Calculated properties

| crystal | system | theory | remark | result |
|---|---|---|---|---|
| gaseous NEt3 | name: triethylamine | B2GP-PLYP-D3(BJ)//ωB97X-D3(BJ) | - | vertical ionization energy 7.95 eV; adiabatic ionization energy 7.30 eV |
| gaseous SnMe2I2 | name: diiododimethyltin | CCSD(T)//ωB97X-D3(BJ) | not checked against measurements | vertical ionization energy 9.15 eV; adiabatic ionization energy (the cation is rearranged) 8.73 eV; adiabatic electron affinity 1.51 eV |